ScGeSbTe₃Se [Pm] by rev-vdW-DF2 → volume 28 Å³ per atom
MgHg₃S₃O [P3m1] by MACE-MPA-0 (machine-learned potential) → volume 24 Å³ per atom
BaTeS2 [P-421m] by r2SCAN → volume 28 Å³ per atom
L12 PdPt₃ by PBE → volume 15 Å³ per atom